Simulation summary

Formula & Space group & Case & Theory & Result \\
\hline
TiZrPTe2 & - & sheet, +4.8% uniaxial strain in its plane, at right angles to a shortest lattice vector, other dimensions held & PET-OMat-S (machine-learned potential) & ΔE vs. the undeformed cell 15.59 meV atom⁻¹; uniaxial membrane stress (negative in compression) 4.142 N/m \\
hexagonal-diamond Ge & - & [11-20], [0001] shear strain component = +3.6% & DFT (PBEsol) & ΔE vs. the undeformed cell 3.403 meV atom⁻¹; σ_shear 1.314 GPa \\
tetragonal Mg2CdZnO4 & P4/mmm & (110) biaxial strain, ε = -2% & MACE-MPA-0 (machine-learned potential) & ΔE vs. the undeformed cell 7.569 meV atom⁻¹; mean in-plane normal stress in the tension-positive convention -5.626 GPa \\
monoclinic ScAlO3 & C2/m & -1% [010] uniaxial strain & rigid-ion Morse (force field) & ΔE vs. the undeformed cell 0.866 meV atom⁻¹; tension-positive uniaxial stress -2.707 GPa \\
hexagonal ordered W0.5Mo0.5Ru3 & P-6m2 & (11-20) biaxial strain, ε = -3% & MACE-MPA-0 (machine-learned potential) & ΔE vs. the undeformed cell 55.20 meV atom⁻¹; mean in-plane normal stress in the tension-positive convention -20.60 GPa \\
Zr2SSe2Te & - & sheet, +1% biaxial strain in its plane & WC & ΔE vs. the undeformed cell 1.611 meV atom⁻¹; mean normal membrane stress (tension positive) 0.733 N/m \\
MoS2 & - & atomically thin sheet, biaxially strained in plane by -2.4% & Stillinger-Weber (force field) & ΔE vs. the undeformed cell 14.54 meV atom⁻¹; mean normal membrane stress (tension positive) -3.672 N/m \\
monoclinic Ta2Nb2As4SbP3 & Cm & (010) biaxial strain, ε = -1% & DFT (PBEsol) & ΔE vs. the undeformed cell 4.007 meV atom⁻¹; mean in-plane normal stress in the tension-positive convention -3.588 GPa \\
tetragonal perovskite PbTiO3 & - & +1.5% [110] uniaxial strain & DFT (PBE) & ΔE vs. the undeformed cell 1.587 meV atom⁻¹; tension-positive uniaxial stress 2.431 GPa \\
AlTaO4 & C2/m & -0.75% uniaxial strain along [010] & PET-MAD-S 1.6 (machine-learned potential) & ΔE vs. the undeformed cell 0.610 meV atom⁻¹; tension-positive uniaxial stress -2.249 GPa \\
Sb4Se3Te3 & Pm & -3% uniaxial strain along [100], other dimensions held & DFT-LDA & ΔE vs. the undeformed cell 5.015 meV atom⁻¹; tension-positive uniaxial stress -1.901 GPa \\
trigonal MgZn5O6 & P3m1 & -3% [1-100] uniaxial strain & rigid-ion Morse (force field) & ΔE vs. the undeformed cell 3.253 meV atom⁻¹; tension-positive uniaxial stress -2.856 GPa \\